DFT results

| compound | symmetry | case | theory | remark | result |
|---|---|---|---|---|---|
| the reaction Ir(cyclo[CCHCHCHCH])(cod)* → Ir(cod)* + cyclo[CCHCHCHCH]* on Ir(211) | - | cod: 1,5-cyclooctadiene | r²SCAN+rVV10//rev-vdW-DF2 | the same calculation in rev-vdW-DF2 missed its lab check; no saddle, and the path may rise further | energy of the proposed path's top above the adsorbed reactant 0.48 eV |
| porous OSG low-k dielectric (SiCOH) with Si:CH3 = 3:2 (represented by Si27C18O45H54) | - | one N2 molecule, in the limiting constriction of one cell, whose centre lies 2.87 Å from the nearest atom of the undistorted network, shortest contact 2.90 Å for N···H | transition-state theory on r²SCAN+rVV10 | not checked against measurements; the glass is a bond-switching model; may be far too high, as there is hardly a barrier; a lower path may be missing; the top is approximate, as no saddle converged; uncertain by an order of magnitude or more; a real film may be far more permeable | log10 of the permeability in mol/(m s Pa) (that cell's, dilute gas, 25 °C) -11.3; log10 of the permeability in mol/(m s Pa) (that cell's, dilute gas, 200 °C) -11.7; log10 of the permeability in mol/(m s Pa) (that cell's, dilute gas, 400 °C) -11.9 |
| isolated neutral Cr–Ba diatomic system | - | lowest-lying state found, measured from the free-atom dissociation limit | scalar-relativistic LDA | not checked against measurements | interaction energy (0.3 Å apart) 8293.6 eV; interaction energy (0.35 Å apart) 5601.3 eV; interaction energy (0.4 Å apart) 3942.0 eV; interaction energy (0.45 Å apart) 2829.0 eV; interaction energy (0.5 Å apart) 2029.1 eV; interaction energy (0.6 Å apart) 1090.2 eV |
| an intermediate of the gas-phase ligand exchange IrF6 + BCl3 → IrClF5 + BCl2F | - | quartet, whose only reacting bonds are the old Ir-F and the new B-F | ωB97X-D3(BJ) | - | B-F distance (bond that the reaction forms) 1.53 Å; B-F Mayer bond order (bond that the reaction forms) 0.73 |
| a-In-Ga-O (cation ratio In:Ga = 1:5) | - | O atom (bonded to 2 In and 1 Ga; 3.50 Å from the defect) at an O vacancy (charge 0; the missing O was bonded to 1 In and 3 Ga; nearest metals Ga at 1.3 Å, In at 2.2 Å, Ga at 2.4 Å, Ga at 3.0 Å and In at 3.5 Å) | HSE06 on r²SCAN geometries | such values missed their lab check; a learned potential made the glass | quadrupole coupling C_Q of ¹⁷O 4.80 MHz |
| tetragonal NbAl3 (001) surface | I4/mmm, no. 139 | outer planes as cut: Al2/AlNb/Al2/AlNb at depths of 0.0/2.2/4.3/6.5 Å, axes: 3.8 × 3.8 × 8.6 Å | optB88-vdW//rev-vdW-DF2 | not checked against measurements | surface energy (at mid-range chemical potentials) 1.81 J/m2 |
| low-density amorphous InGaZnO4 (4.75 g/cm³) | - | O atom (bonded to 2 In and 1 Ga at 1.81 to 2.12 Å), defect-free, melt-quenched sample 8 | r²SCAN with semicore states | such values missed their lab check; a learned potential made the glass | quadrupole coupling C_Q of ¹⁷O 4.69 MHz |
| a-SiO2 with a surface OH coverage of 4.1 per nm² | - | reaction O-H* + Ru(tmm)(CO)3 → O-Ru(CO)3(tmm·H)* (Ru(tmm)(CO)3 = tricarbonyl(trimethylenemethane)ruthenium) at a full inhibitor layer of butylphosphonic acid (bound by BuPO3H2 + OH* → PC4H10O3* + H2O; 3.4 per nm²), surface cell area 1.45 nm², p = 10 Pa | transition-state theory on optB88-vdW//r²SCAN+rVV10 | not checked against measurements; a structure isn't fully relaxed; from a constrained structure, not a true saddle; one patch of a glass that a learned potential made; the final products' energy is unknown; the slab has a lower form; with estimated vibrations | log10 of the net rate per site in s⁻¹, ignoring competing reactions (150 °C) -33.4; log10 of the net rate per site in s⁻¹, ignoring competing reactions (250 °C) -27.3; log10 of the net rate per site in s⁻¹, ignoring competing reactions (350 °C) -23.2 |
| monoclinic HfO2 | P21/c | F on O's site next to a vacancy of O, on the O site with 4 Hf neighbours at a mean 2.20 Å and the O site with 3 Hf neighbours at a mean 2.08 Å, net spin 1 μB at charge 0 and 0 μB at charge -1 | HSE06 + one-dimensional multiphonon theory | near or past the s-wave limit, so it only shows fast capture; such values missed their lab check badly, and real capture can be far faster | direct multiphonon capture cross-section at 300 K (electron capture at charge 0) 8e-15 cm²; direct multiphonon capture cross-section at 150 K (electron capture at charge 0) 1.1e-14 cm²; direct multiphonon capture cross-section at 450 K (electron capture at charge 0) 7e-15 cm²; direct multiphonon capture coefficient at 300 K (electron capture at charge 0) 7.5e-08 cm³/s; activation energy of the capture cross-section near 300 K (electron capture at charge 0) -0.01 eV |
| gaseous MoCp2Me | - | name: bis(cyclopentadienyl)(methyl)molybdenum | B2GP-PLYP-D3(BJ)//ωB97X-D3(BJ) | not checked against measurements | vertical ionization energy 5.95 eV; vertical electron affinity 0.62 eV; adiabatic electron affinity 0.88 eV; anion vertical detachment energy 0.99 eV |
| amorphous indium gallium zinc oxide with an atomic ratio of In:Ga:Zn = 1:4:1 | - | Ga atom (neighbours O at 1.86, 1.89, 2.01 and 2.27 Å; nearest metal Zn at 3.00 Å; 1.81 Å from the defect) with the most spin in its sphere at an O vacancy holding one H (charge 0; as H on metal; the missing O was bonded to 2 Ga and 1 Zn; nearest metals Ga at 1.8 Å, Ga at 2.0 Å, Zn at 2.1 Å, Ga at 2.9 Å and Ga at 3.6 Å) | LAK on r²SCAN geometries | a learned potential made the glass; it may ionize in a larger cell; this form is never the stable one in HSE06 | net s spin on the atom (in its PAW sphere) 0.198 electrons; net p spin on the atom (in its PAW sphere) 0.107 electrons; net d spin on the atom (in its PAW sphere) -0.003 electrons |
| aqueous conversion of [TiO(H2PO4)2(H2O)3] (distorted octahedral, singlet, ligand bound by 2 phosphoryl O, protonated at phosphoryl O ×4) to [Ti(HPO4)(H2PO4)(OH)(H2O)2] (octahedral, singlet, ligand bound by 3 phosphoryl O, protonated at phosphoryl O ×3) | - | balanced by liquid water; ligand, in any protonation state: phosphate | LC-ωPBE-D3(BJ)/SMD//B3LYP-D4 with no outer waters | not checked against measurements | standard Gibbs energy change at 25 °C 21.0 kJ/mol |
| zincblende GaAs | - | scandium dopant on a gallium site (Sc_Ga), uncharged defects, concentration 1×10^20 cm^-3 | PBEsol (partly with r²SCAN force constants) + T-matrix and Boltzmann transport | the same calculation in r2SCAN missed its lab check; from a small supercell, whose images affect the defect strongly | lattice thermal conductivity at 200 K 29.0 W/(m K); lattice thermal conductivity at 400 K 16.1 W/(m K); lattice thermal conductivity at 600 K 11.1 W/(m K) |
| elementary step Hf(NH)Br* → Hf(NH)* + Br* at the Hf/N-terminated (100) surface of HfN | - | - | harmonic transition-state theory on r²SCAN+rVV10//rev-vdW-DF2 | the same calculation in rev-vdW-DF2 missed its lab check on barriers; the program warned about an electronic state | log10 of the forward rate constant in s⁻¹ (200 °C) 3.0; log10 of the forward rate constant in s⁻¹ (300 °C) 4.7; log10 of the forward rate constant in s⁻¹ (400 °C) 5.9; log10 of the backward rate constant in s⁻¹ (300 °C, per site at unit coverages) 11.3 |
| gas-phase dissociative electron attachment e⁻ + SiCl3(dmae) → SiCl2(dmae)⁻ (as loosely held pieces) + Cl | - | dmae: 2-dimethylaminoethoxo | B2GP-PLYP-D3(BJ)//ωB97X-D3(BJ) | not checked against measurements | thermochemical threshold energy at 0 K 2.32 eV |
| hexagonal Al5W | P6_322, no. 182 | Al excess of 0.2 at.% | RPBE + dilute-defect thermodynamics | the same calculation in r2SCAN missed its lab check on diffusion in compounds | effective activation energy at 300 °C of diffusion by the Al vacancy, formation plus migration (along c) 2.20 eV; effective activation energy at 300 °C of diffusion by the Al antisite-vacancy pair, formation plus migration (along c) 4.72 eV; effective activation energy at 300 °C of diffusion by the Al interstitial, formation plus migration (along c) 4.19 eV |
| (0001) surface of β-Si3N4 with NH2 and NH coverages of 6.0 and 6.0 nm⁻² | - | surface N atom (bonded to 2 H and Si, and to Si of the adsorbate; level with the adsorbate-free surface's top heavy atom) beside intact adsorbed SiF4, coverage = 0.67/nm2 | r²SCAN+rVV10 | - | bond length N-H 1.02 Å; bond length N-Si 1.83 Å; bond length N-Si (to the adsorbate) 1.87 Å |
| bare Rh(111) | - | surface Rh atom (bonded to 9 Rh, and to C of the adsorbate; level with the adsorbate-free surface's top heavy atom; one of 3 alike) beside reacted AlMe2(OiPr) (split into C4H10AlO (on Rh) and CH3 (on Rh)), coverage 1.01 per nm² | RPBE ΔSCF on r²SCAN+rVV10 geometries | its lab check passed, but had no case like this; other products may be lower | core-level Rh 3d5/2 binding energy (from the Fermi level, calibrated to one measured line) 306.96 eV; core-level Rh 3d5/2 binding-energy shift (relative to the substrate's own line) -0.26 eV |
| perovskite SrTiO3:Sc,Nb (1 Sc_Ti + 1 Nb_Ti per 4 f.u.) | - | stress-free P1 cell, most stable ordering found, pseudocubic frame with a ≤ b ≤ c | DFT (LDA) | not checked against measurements; functionals disagree on how polar it is; omits the quantum motion that keeps real SrTiO3 non-polar; includes local shifts around the defects | mean polar displacement of Ti along a 0.028 Å; mean polar displacement of Ti along b 0.024 Å; mean polar displacement of Ti along c 0.002 Å |
| otherwise H-covered 4H-SiC(0001) | - | reaction C3H8(g) → CH(CH3)2* + H* (dissociative adsorption) at two neighbouring top atoms (bare Si and bare Si), 0.98 nm² slab cell | HSE06-D3(BJ)//r²SCAN+rVV10 | not checked against measurements; its electronic state is in doubt | adsorption energy before reaction (negative if bound) -0.32 eV; reaction energy (from the separated reactants to the product) -2.64 eV |
| HNEt2 adsorbed on bare RuAl(110) | - | molecular adsorption, coverage 1.00 nm⁻² | r²SCAN+rVV10 | this method missed its lab check | adsorption energy (negative if bound) -1.50 eV |
| wurtzite GaN | P6_3mc, no. 186 | vacancy–fluorine complex (V_Ga–F_i), charge -1, spin 1/2, about C1 symmetry, nucleus: Ga with 4 N at 1.93 to 1.95 Å, 1.93 Å from the atom with the most spin | DD-PBE0 on HSE06 geometries | the isotropic part lacks core polarization | isotropic ⁶⁹Ga hyperfine coupling a -91.3 MHz; axial ⁶⁹Ga hyperfine coupling b (A∥ = a + 2b) 3.24 MHz |
| gaseous AlH2(tBu) | - | name: (tert-butyl)dihydridoaluminium | ωB97X-D3(BJ) | - | Al-H distance (center to ligand) 1.591 Å; Al-C distance (center to ligand) 1.962 Å; C-Al-H angle 120 degrees; H-Al-H angle 120 degrees |
| the gas-phase dissociation NbF3⁻ → NbF2⁻ + F | - | - | ωB97M-V//ωB97X-D3(BJ) | not checked against measurements; a ground state's spin is unsure | dissociation energy at 0 K 5.67 eV |